Computed values

Crystal, System, Theory, Remark, Result
amorphous In-Zn oxide (In:Zn = 5:1), "O atom (bonded to 3 In and 1 Zn; 2.61 Å from the defect) at an O vacancy holding two H (charge 0; as two H on metals; the missing O was bonded to 3 In; nearest metals In at 2.0 Å, In at 2.1 Å, In at 2.3 Å, In at 2.8 Å and In at 3.3 Å)", LAK on r²SCAN geometries, such values missed their lab check; a learned potential made the glass, C_Q(¹⁷O) 2.37 MHz
amorphous In-Ga-O with In:Ga = 1:2, "O atom (bonded to 2 In and 1 Ga; 3.92 Å from the defect) at an O vacancy (charge +2; the missing O was bonded to 1 In and 2 Ga; nearest metals Ga at 2.1 Å, In at 2.1 Å, Ga at 2.2 Å, Ga at 2.6 Å and Ga at 3.4 Å)", r2SCAN meta-GGA, such values missed their lab check; a learned potential made the glass; includes a lasting rearrangement of the glass, C_Q(¹⁷O) 5.41 MHz; electric field gradient asymmetry parameter 0.26